DFT results

According to GFN1-xTB (tight binding), In3Ga2AlN6 [#156] has a lowest zone-center optical phonon frequency (negative if imaginary) of 38.68 cm-1.